Calculated properties

amorphous InGaZnO₄ with a low mass density of 4.75 g cm⁻³, O atom (bonded to 2 In and 1 Ga; 1.81 Å from the defect) at interstitial H (charge -1; as a hydroxyl; nearest metals Ga at 2.4 Å, Ga at 2.5 Å, Zn at 2.5 Å, Zn at 3.2 Å and In at 3.4 Å) by LAK on r2SCAN geometries (remark: such values missed their lab check; a learned potential made the glass; metals trap two of the electrons, and in HSE06 such forms are almost never as stable as charge +1; includes a lasting rearrangement of the glass; the sign means little, as η is near 1) → quadrupole coupling C_Q of ¹⁷O -2.41 MHz
SiH₂ on the (111) surface of iridium by r2SCAN+rVV10//rev-vdW-DF2 (remark: the same calculation in rev-vdW-DF2 missed its lab check) → formation energy (against SiH4(g) and H2(g)) -1.90 eV
bimolecular oxidative-addition reaction between RhCl(PF₃)₂(g) and N₂H₄(g) producing Rh(NH₂)₂Cl(PF₃)₂(g) by transition-state theory with Eckart tunneling on ωB97M-V//ωB97X-D3(BJ) (remark: this method missed its lab check on rates; spin-contaminated; needs a change of spin, so may be far slower; may be far slower at low pressure; the pair may be trapped as a complex) → log10 of the rate constant in cm³ molecule⁻¹ s⁻¹ (100 °C, singlet path, high-pressure limit) -24.1, log10 of the rate constant in cm³ molecule⁻¹ s⁻¹ (200 °C, singlet path, high-pressure limit) -22.1, log10 of the rate constant in cm³ molecule⁻¹ s⁻¹ (300 °C, singlet path, high-pressure limit) -20.8, log10 of the rate constant in cm³ molecule⁻¹ s⁻¹ (400 °C, singlet path, high-pressure limit) -19.8
N at the Σ11 (332)[1-10] symmetric tilt grain boundary in bcc Mo, 1.07 solute atoms per nm² by r2SCAN (remark: this method missed its lab check) → segregation energy from its most stable site in bulk Mo (negative if bound) (most stable site) -2.26 eV
gas-phase ligand exchange SiH3N(CH3)2 + AlH3 → SiH4 + AlH2(N(CH3)2) by transition-state theory with Eckart tunneling on PBE0-D3(BJ)//ωB97X-D3(BJ) (remark: not checked against measurements; overstated, as the saddle lies below the reactants) → log10 of the rate constant in cm³ molecule⁻¹ s⁻¹ (100 °C, high-pressure limit) -9.3, log10 of the rate constant in cm³ molecule⁻¹ s⁻¹ (200 °C, high-pressure limit) -9.4, log10 of the rate constant in cm³ molecule⁻¹ s⁻¹ (300 °C, high-pressure limit) -9.9, log10 of the rate constant in cm³ molecule⁻¹ s⁻¹ (400 °C, high-pressure limit) -10.4
Si(111) whose top-layer Si atoms each carry one F, etch step (*Si)3SiF + FNO(g) → (*Si)2SiF2 + *Si(NO) (FNO breaking the Si-Si back bond), 1.15 nm² cell by HSE06-D3(BJ)//r2SCAN+rVV10 (remark: r2SCAN+rVV10 missed its lab check on barriers; a lower path may exist; a structure isn't fully relaxed; its electronic state is in doubt; the path was followed in a higher electronic state) → activation barrier (from an intermediate) 0.82 eV
β-silicon nitride (space group P6₃/m), substitutional manganese on the silicon site, net spin 2 μB at charge +1 and 3 μB at charge 0 by r2SCAN → mass-weighted displacement ΔQ between the charge states (+1/0) 1.10 amu^½ Å, largest displacement of an atom between the charge states (+1/0) 0.11 Å
TaF₅ adsorbed on monolayer MoS₂ (freestanding), coverage 0.72 per nm², intact by ωB97M-V//r2SCAN+rVV10 (remark: not checked against measurements; counts from the monomer, though the vapour can be largely dimers) → adsorption energy (negative if bound) -0.56 eV
H₂O* → OH* + H* on Si-terminated CoSi₂(111) with 16.1 Si/nm² preadsorbed, 1.12 nm² cell by rev-vdW-DF2 (remark: not checked against measurements) → reaction energy (each species adsorbed separately) -1.26 eV
Al₈Mo₃ intermetallic (space group C2/m), native aluminum interstitial, cell with β = 101° by LAK + defect scattering theory (remark: not checked against measurements; only the initial slope, as a whole at.% may add far less; may not be converged with the cell's size; a host atom left its site as it relaxed; another form has nearly the same energy) → residual resistivity in the dilute limit (averaged over directions) 22000 μΩ cm per at.%
bare Ru(0001) surface, C atom (in C3NiO3; bonded to O and Ni, and to Ru of the surface; one of 2 alike) of the adsorbed product of the step Ni(CO)4 → Ni(CO)3* + CO*, coverage 0.99 per nm² by r2SCAN on r2SCAN+rVV10 geometries (remark: the product may have lower forms) → Bader charge of C (ground state) 0.79 e, Bader charge of C (with the core hole, counting its charge) 0.12 e, adsorbate's gain of Bader electrons with the core hole (which overstates the charge transfer) 1.07
fluorinated monoclinic HfO₂(-111) surface with 18.3 F atoms per nm², one impact of a neutral 15 eV Ar atom, incident along the normal, on a line that passes 1.14 Å from F 1.0 Å above the top and 1.30 Å from Hf 0.5 Å below the top, slab at 0 K, at the moment of the greatest force on the projectile by PBEsol on r2SCAN geometries (remark: not checked against measurements; one trajectory, not a mean) → potential energy (relative to the slab at rest and the projectile far away) 3.61 eV
a C vacancy near the interface of SiO2 on the polar faces of 4H-SiC, 1.3 Å into the 4H-SiC from interface 1, the Si face, (0001), of 4H-SiC against SiO2, at a site bonded to 4 Si by HSE06 (remark: one site in one model; a metastable level; this method missed its lab check; includes rebonding) → vertical level above valence band of 4H-SiC (charge -1 to -2) 3.43 eV, relaxation energy after the vertical transition (charge -1 to -2) 0.72 eV, vertical level above valence band of 4H-SiC (charge -2 to -1) 1.99 eV, relaxation energy after the vertical transition (charge -2 to -1) 0.72 eV, mass-weighted displacement ΔQ between the charge states (-1/-2) 2.9 amu^½ Å
α-cristobalite SiO2(101) with 4.9 single silanols per nm², C atom (in a molecule with no bond to the surface; bonded to 2 H, N and C; one of 8 alike) of intact adsorbed Hf(NEt2)4, coverage 0.61 per nm² by HSE06 ΔSCF on r2SCAN+rVV10 geometries (remark: not checked against measurements; at best metastable, as a reacted form is lower) → core-level C 1s binding-energy shift (relative to C bonded to 2 H, N and C in gaseous Hf(NEt2)4) 0.40 eV
β-gallium(III) oxide (space group C2/m), diffusion of the F_O-V_O complex, path: the lowest for long-range travel along one line, charge +3 by PBEsol (remark: the pair may not be bound; not checked against measurements) → migration barrier 1.24 eV
α-aluminum oxide (space group R-3c), substitutional antimony on the aluminum site by DD-RSH-CAM → distance from the Sb atom to its nearest neighbour, O (charge +2) 1.91 Å, displacement of the Sb atom from the lattice site (charge +2) 0.02 Å, distance from the Sb atom to its nearest neighbour, O (charge 0) 2.11 Å, displacement of the Sb atom from the lattice site (charge 0) 0.26 Å, distance from the Sb atom to its nearest neighbour, O (charge -1) 2.06 Å, displacement of the Sb atom from the lattice site (charge -1) 0.61 Å
amorphous indium gallium zinc oxide with an atomic ratio of In:Ga:Zn = 4:1:1, In atom (with a share of the trapped electrons; neighbours O at 2.15, 2.20, 2.26, 2.37 and 2.51 Å; nearest metal Ga at 2.81 Å; 1.71 Å from the defect) at an O vacancy holding one H (charge -1; as H on metal; the missing O was bonded to 3 In and 1 Zn; nearest metals Ga at 1.7 Å, In at 1.7 Å, In at 2.5 Å, In at 2.9 Å and Zn at 3.2 Å) by LAK ΔSCF on r2SCAN geometries (remark: not checked against measurements; a learned potential made the glass; metals trap two of the electrons, and in HSE06 such forms are almost never as stable as charge +1; without the cell's charged background, about 0.2 eV higher per unit of positive charge) → core-level In 3d binding-energy shift (relative to its element's mean in the defect-free film) -0.31 eV
reaction Ti(NH3)CpCl3* → Ti(NH3)CpCl2* + Cl* on N/Ti-terminated TiN(100) by harmonic transition-state theory on optB88-vdW//rev-vdW-DF2 (remark: the same calculation in rev-vdW-DF2 missed its lab check on barriers) → log10 of the forward rate constant in s⁻¹ (200 °C) 7.7, log10 of the forward rate constant in s⁻¹ (300 °C) 8.7, log10 of the forward rate constant in s⁻¹ (400 °C) 9.3, log10 of the backward rate constant in s⁻¹ (300 °C, per site at unit coverages) 9.0
clean tungsten (110) surface, ordered monolayer of the carboxylic acid C11H5F17O2 (R-COOH → RCOO* + ½ H2, R = 1H,1H,2H,2H-perfluorodecyl), 3.54 molecules per nm², 1 per cell by rev-vdW-DF2 (remark: not checked against measurements) → work function of the uncoated surface 5.07 eV
fluorinated m-ZrO₂(-111) with 18.0 F/nm², reaction Zr(NMe2)* + F* + Ga(NMe2)3(g) → Zr(NMe2)2* + GaF(NMe2)2(g) at a top Zr atom (originally bonded to already come out onto the surface, 6.4 Å from its site, and has 6 F), in a rebuilt form of the surface, 1.33 nm² cell by RPBE//r2SCAN+rVV10 (remark: not checked against measurements; includes a rearrangement of the surface; the surface has many rebuilt forms, and lower ones may exist; the surface is metastable, as it has a lower form) → reaction energy of the ligand's uptake 0.46 eV
polar orthorhombic (Pca21) ZrO2 with In on 12.5% of the cation sites and compensating vacancies on 3.12% of the O sites, stress-free, one quasi-random Zr28In4O62 cell, uniform polarization reversal through the tetragonal structure by r2SCAN+rVV10 → volume per cation site (at the transition state) 34.16 Å³, calculated band gap (at the transition state) 4.2 eV
monoclinic (P21/c) ZrO2 with La on 12.5% of the cation sites, Ge on 6.25% of the cation sites and compensating vacancies on 3.12% of the O sites, stress-free, one quasi-random Zr26La4Ge2O62 cell by PBEsol (remark: not checked against measurements; the polar phase is strongly distorted; a more distorted form of the stress-free polar phase is lower) → energy relative to the polar Pca21 phase -9.5 meV per formula unit
amorphous indium gallium zinc oxide with an atomic ratio of In:Ga:Zn = 5:1:3, O atom (bonded to 1 In, 1 Ga and 2 Zn at 1.90 to 2.24 Å), defect-free, quenched sample 4 by HSE06 on r2SCAN geometries (remark: such values missed their lab check; a learned potential made the glass) → quadrupole coupling C_Q of ¹⁷O 2.61 MHz
gas-phase reaction SnF2Cl2 → SnFCl2 + F by a collision-limit estimate on r2SCAN-D4//PBE0-D3(BJ) (remark: not checked against measurements) → log10 of an upper bound on the high-pressure rate constant in s⁻¹ (200 °C) -31.3, log10 of an upper bound on the high-pressure rate constant in s⁻¹ (300 °C) -22.8, log10 of an upper bound on the high-pressure rate constant in s⁻¹ (400 °C) -16.8
amorphous indium gallium zinc oxide with an atomic ratio of In:Ga:Zn = 10:1:1, O atom (bonded to 3 In and 1 Ga; 3.72 Å from the defect) at interstitial H (charge -1; as a hydroxyl; nearest metals In at 2.6 Å, Ga at 2.6 Å, Ga at 2.8 Å, In at 2.8 Å and In at 3.1 Å) by r2SCAN (remark: not checked against measurements; a learned potential made the glass; it may ionize in a larger cell; metals trap two of the electrons, and in HSE06 such forms are almost never as stable as charge +1; includes a lasting rearrangement of the glass; without the cell's charged background, about 0.2 eV higher per unit of positive charge; with the core hole its sign may differ) → initial-state O 1s binding-energy shift (relative to its element's mean in the defect-free film) 0.25 eV, initial-state O 1s binding-energy shift (relative to the same atom without the defect) 0.15 eV
hydroxylated monoclinic ZrO₂(-111) with 4.5×10¹⁴ cm⁻² bridging OH groups, reaction O-H* + O-Hf(NEtMe)3* → (O)2Hf(NEtMe)2* + HNEtMe (later ligand exchange; following O-H* + Hf(NEtMe)4 → O-Hf(NEtMe)3* + HNEtMe; the grafted Hf is bonded to two O of the surface), 1.33 nm² cell by HSE06-D3(BJ)//r2SCAN+rVV10 (remark: r2SCAN+rVV10 missed its lab check on barriers; other bonds change too) → overall barrier (largest rise from any state to a later one, desorption included) 1.49 eV
wurtzite zinc oxide (space group P6₃mc), diffusion of the Ni_Zn-V_Zn complex, path: the lowest for long-range travel within one plane, charge -2 by r2SCAN (remark: a rival form or path lies close; the supercell may bias an open shell's anisotropy; not checked against measurements) → slope of the migration barrier with tensile biaxial strain in the (001) plane 70 meV/%, slope of the migration barrier with tensile strain under uniaxial stress along [100] (minimum over orientations) -14 meV/%, slope of the migration barrier with tensile strain under uniaxial stress along [100] (maximum over orientations) 79 meV/%
aqueous half-reaction [SnF(OH)5]²⁻ + 2 H⁺ + 2 e⁻ ⇌ [SnF(OH)3]²⁻ + 2 H2O by DLPNO-CCSD(T)/CBS//B3LYP-D4 plus ωB97M-V/SMD solvation with no outer waters (remark: the same calculation in ωB97M-V/SMD missed its lab check; the method's mean absolute error on like measurements is 0.29 V) → standard reduction potential vs SHE -0.19 V
(3-aminopropyl)triethoxysilane adsorbed on bare Cu(111), coverage 0.67 per nm², intact by r2SCAN+rVV10 (remark: this method missed its lab check) → adsorption energy (negative if bound) -1.86 eV
cleavage of the Si–C bond of Si(OSiH₃)₃–CH₃, a molecular model of a low-κ organosilicate dielectric, by a pair of HF molecules in water, 3 further explicit waters, etchant at 1 mol/L, its parts already together, associative path by ωB97M-V/C-PCM//B3LYP-D4 (remark: this method missed its lab check) → Gibbs energy barrier at 25 °C (largest rise from the reactants or any minimum reached first) 190.5 kJ/mol, log10 of the Eyring rate per bond in s⁻¹ (25 °C, 1 mol/L of preassociated etchant) -20.6
hexagonal gallium nitride, substitutional sodium on the gallium site by r2SCAN → Bader charge of the Na atom (defect charge -2) 0.81 e
gaseous GeBr4, name: germanium tetrabromide by ωB97M-V//ωB97X-D3(BJ) → Br 4p share of the orbital emptied by vertical ionization 100 %, root-mean-square radius of the orbital emptied by vertical ionization 2.3 Å